First-principles data

crystal & functional & result \\
\hline
bilayer with WSi2N4 on top of In2Se3-oct & HSE06 with r2SCAN's spin-orbit shift & theoretical lower sheet's gap 1.50 eV; theoretical upper sheet's gap 2.73 eV \\
Ni2B(101) on Al(111) & r2SCAN+rVV10 & work of separation 4.08 J/m²; shortest distance across 2.23 Å; contact potential 0.858 eV \\